Task: estimate the r2SCAN with HSE06 band edges result for the K vacancy in KNbS2 (P63/mmc) (remark: Its formation energy is below zero at every Fermi level, so either the crystal takes up this defect in bulk, or a competing phase that would limit it isn't listed).
Answer: transition level above valence band (0/-1) 0.06 eV and transition level below conduction band (0/-1) 1.23 eV

Task: estimate the r2SCAN with HSE06 band edges result for Ag-site Tm in AgInS4Zn2 (I-42m) (under the most favorable growth conditions for the defect) (remark: further charges may be stable).
Answer: formation energy with Fermi level in mid gap 1.79 eV

Q: What does r²SCAN give for the (0001) surface of SrTi(BO3)2 (R-3) (ending in half a plane of Sr over BO3)?
A: The filled surface states above valence top is 0.20 eV and the tensile surface stress averaged over directions is -3.1 N/m.

Q: What does r2SCAN+U give for an O10UV3(100) slab (P-1) (terminated by 2 O, with O beneath, from the bulk band edges)?
A: The ionization potential is 6.27 eV.

Q: What does r2SCAN with HSE06 band edges give for S vacancy in CdBeS2 (Pna21) (site 4a at 0.11 0.15 0.59, in the growth that favours it most) (remark: further charges may be stable)?
A: The formation energy with Fermi level in mid gap is 1.61 eV.

Q: What does r2SCAN with HSE06 band edges give for Mg-site Al in BiMgO5V (P21/c) (under the most favorable growth conditions for the defect) (remark: further charges may be stable)?
A: The formation energy with Fermi level at valence band top (charge +1) is -2.38 eV and the formation energy with Fermi level at valence band top (charge 0) is 0.89 eV.

Q: What does r2SCAN with HSE06 band edges give for Ti at an interstitial site in m-O2Zr?
A: The unpaired electrons (charge +4) is 0.00, the unpaired electrons (charge +3) is 1, the unpaired electrons (charge +2) is 0.00, the unpaired electrons (charge +1) is 1, the unpaired electrons (charge -1) is 1 and the unpaired electrons (charge -2) is 0.00.

Q: What does r²SCAN give for a P2S6Zr(101) slab (P42/m) (terminated by 2 S, with S beneath)?
A: The outer atoms move out from slab middle (S) is -0.16 Å.